| crystal | symmetry | theory | density of states at the Fermi level [states/eV per atom] | stiffness matrix element C11 [GPa] | stiffness matrix element C12 [GPa] | stiffness matrix element C44 [GPa] |
|---|---|---|---|---|---|---|
| In | Pm-3m, cubic | DFT-PBEsol | 0.542 | 90.24 | 16.72 | -5.54 |